DFT results

| Compound | Symmetry | System | Method | net magnetization [μB/atom] |
|---|---|---|---|---|
| Li2MnSnSe4 | I-4 | +1.5% biaxial strain in the (110) plane | HSE06 | 0.00 |